First-principles data

freestanding (-101)-oriented monoclinic ZrO2 (P21/c) thin film with a thickness of 8 cation layers, each surface carrying 3 added NH3 per 35 Å²
functional: one-shot HSE06 on r2SCAN+rVV10 orbitals and geometries
remark: not checked against measurements
γ_surf (mean of both faces, relative to the crystal and free NH3 at 0 K): 0.4 J/m²
E_rel w.r.t. monoclinic P21/c bulk and NH3(g) at 0 K: 98.9 meV per cation
average adsorption energy E_ads per NH3 molecule, referenced to the clean slab (negative if favourable): -0.743 eV

a free-standing (111) film of 5 cation layers cut from monoclinic (P21/c) Hf0.5Zr0.5O2, Hf and Zr in alternate planes, at -3% biaxial strain, bare
functional: PBEsol on r2SCAN+rVV10 geometries
remark: not checked against measurements
γ_surf (mean of both faces, relative to the equally strained crystal): 1.2 J/m²
E_rel (ref. bulk m-phase, P21/c, at zero strain): 425.3 meV per cation
energy of the corresponding bulk at the same strain with respect to unstrained monoclinic (P21/c) bulk: 65.9 meV per cation
size of the vacuum-level shift from one face to the other: 0.03 eV

freestanding (11-20)-oriented α-Ga2O3 (corundum structure, R-3c) film 6 cation layers thick, indexed in a 5.0 × 5.0 × 13.4 Å basis, double-sided H2O adsorption, 2 per side per 39 Å² cell
functional: r2SCAN on r2SCAN+rVV10 geometries
remark: the same calculation in r2SCAN+rVV10 missed its lab check
γ_surf (mean of both faces, relative to the crystal and free H2O at 0 K): 0.3 J/m²
average adsorption energy E_ads per H2O molecule, referenced to the clean slab (negative if favourable): -1.625 eV

a free-standing (001) film of 3 cation layers cut from polar orthorhombic (Pca21) HfO2, polar axis c, with 1 × (F⁻ added on the positive face and O replaced by F on the negative face) per 26 Å² cell
functional: r2SCAN on r2SCAN+rVV10 geometries
remark: not checked against measurements
γ_surf (mean of both faces, relative to the crystal and free HF and H2O at 0 K): 1.1 J/m²
formation energy relative to bulk monoclinic P21/c and gas-phase HF and H2O at 0 K: 682.2 meV per cation
polymorph energy of the bulk from which the slab was cut, measured from the monoclinic (P21/c) bulk: 61.7 meV per cation
reaction energy ΔE_r of the bare film with HF, releasing H2O, per pair of charges placed on the faces (negative if exothermic): -4.249 eV
vacuum-level shift on going from the negatively to the positively polarised face: -1.37 eV

free-standing brookite TiO2 nanosheet with (100) faces and 6 cation layers, indexed in a 9.2 × 5.4 × 5.1 Å basis, double-sided NH3 adsorption, 1 per side per 28 Å² cell
functional: r2SCAN+rVV10
remark: not checked against measurements
γ_surf (mean of both faces, relative to the crystal and free NH3 at 0 K): 0.5 J/m²

WAl5 (space group P6322), (10-11) surface, outer planes as cut: Al/Al/Al/Al at depths of 0.0/0.3/0.6/1.0 Å, number 1 by rising energy of 3 such terminations, which differ deeper down
functional: r2SCAN+rVV10//rev-vdW-DF2
remark: not checked against measurements
γ_surf (at mid-range chemical potentials): 1.8 J/m²

WSi2, crystal surface cut parallel to the (3 2 -1) plane, C11b structure, unreconstructed, vicinal to (110), second lowest-energy edge termination in PBEsol at midway chemical potentials, whose least coordinated atom is Si with 5 neighbours, with 1 more Si atom per period than the crystal and its terraces would have
functional: r2SCAN+rVV10 on rescaled PBEsol geometries
remark: not checked against measurements
γ_surf (chemical potentials midway between the pure elements' limits): 2.8 J/m²